Simulation summary

According to DFT (PBE), L12 LaPb3 (Pm-3m) has a density of states within about 0.2 eV of the Fermi level of 0.697 states/eV per atom.

At the WC level, LaFeTe3 (Pm-3m, no. 221) shows a density of states within about 0.2 eV of the Fermi level of 1.425 states/eV per atom, a spin polarisation near the Fermi level of -64.65 % and a largest spin moment on one atom of 2.394 μB.

At the DFT-LDA level, Si3C2 (R3m, no. 160) (-3% biaxial strain parallel to (0001)) shows a density of states within about 0.2 eV of the Fermi level of 0.122 states/eV per atom.

According to DFT (PBE), TaW2Mo (P2/m, no. 10) has a density of states within about 0.2 eV of the Fermi level of 0.377 states/eV per atom and a mean Fermi velocity of 7.600 10⁵ m/s.

In the lab, unstrained Fe0.25Ni0.75 (Pm-3m) shows an ordered moment of 3.1 μB (single crystal, for Fe, 300 K, atomically ordered, neutron scattering). According to DFT (PBEsol), Ni3Fe (I4/mmm, no. 139) (-1.2% biaxial strain parallel to (001)) has a density of states within about 0.2 eV of the Fermi level of 0.986 states/eV per atom, a mean Fermi velocity of 2.422 10⁵ m/s, a spin polarisation near the Fermi level of -67.10 %, a largest spin moment on one atom of 2.729 μB, an energy relative to the unstrained cell of 2.936 meV/atom and a mean in-plane stress, positive in tension of -3.695 GPa.

According to DFT (PBEsol), Ta3W2C3Si2 (R3m, no. 160) has a density of states within about 0.2 eV of the Fermi level of 0.630 states/eV per atom.

According to DFT (PBEsol), W3Fe (R-3m, no. 166) has a density of states within about 0.2 eV of the Fermi level of 0.783 states/eV per atom, a mean Fermi velocity of 4.550 10⁵ m/s, a spin polarisation near the Fermi level of 28.65 % and a largest spin moment on one atom of 2.159 μB.

According to vdW-DF-cx, Nb3V3Mn2 (R3m, no. 160) has a density of states within about 0.2 eV of the Fermi level of 1.076 states/eV per atom.

According to DFT-LDA, Ag5InSnSb (Pmm2) (-3% biaxial strain in the (001) plane) has a density of states within about 0.2 eV of the Fermi level of 0.293 states/eV per atom, an energy relative to the unstrained cell of 5.124 meV/atom and a mean in-plane stress, positive in tension of -1.256 GPa.

According to DFT (PBEsol), SnSi2 (Fm-3m, no. 225) (under 3 GPa) has a density of states within about 0.2 eV of the Fermi level of 0.575 states/eV per atom, a mean Fermi velocity of 11.23 10⁵ m/s and an enthalpy relative to the Imma structure of 552.6 meV/atom.

Experiment gives Fe0.5Ni0.5 (alloy, Fm-3m) an ordered moment of 2.54 μB (single crystal, for Fe, 300 K, disordered, neutron scattering). According to WC, L10 NiFe (P4/mmm) has a density of states within about 0.2 eV of the Fermi level of 0.602 states/eV per atom, a mean Fermi velocity of 4.711 10⁵ m/s, a spin polarisation near the Fermi level of -41.15 % and a largest spin moment on one atom of 2.583 μB.

At the r2SCAN meta-GGA level, TiNbSi2 (Immm, no. 71) (-2.4% strain applied along the [010] axis) shows a density of states within about 0.2 eV of the Fermi level of 0.478 states/eV per atom and a mean Fermi velocity of 5.602 10⁵ m/s.

According to DFT (PBEsol), Hg4SnSe4Te (R3m) (remark: doubtful) has a density of states within about 0.2 eV of the Fermi level of 0.247 states/eV per atom.

According to PW91, TmAu (Pm-3m, no. 221) (constrained to the TmHg lattice) (remark: doubtful: the average over energy may be far from the value at the Fermi level itself, and can even change the other way) has a density of states within about 0.2 eV of the Fermi level of 4.233 states/eV per atom, a mean Fermi velocity of 1.215 10⁵ m/s and a spin polarisation near the Fermi level of -82.96 %.

At the DFT-LDA level, Ni3Au (R-3m, no. 166) (+2.25% [1-100]/[11-20] shear strain) shows a density of states within about 0.2 eV of the Fermi level of 1.573 states/eV per atom, a mean Fermi velocity of 2.219 10⁵ m/s, a spin polarisation near the Fermi level of -75.82 % and a largest spin moment on one atom of 0.647 μB.

At the r2SCAN meta-GGA level, Si5Ge3Sn2 (R3m, no. 160) shows a density of states within about 0.2 eV of the Fermi level of 0.048 states/eV per atom.